perovskite SrTiO3 with 4 Ca for Sr in 8 formula units, one quasi-random cell, (001) film at +1% biaxial strain, space group Pm by GGA-PBEsol (remark: not checked against measurements; for one orientation of the dopants) → mean in-plane stress (positive for tension) 1.5 GPa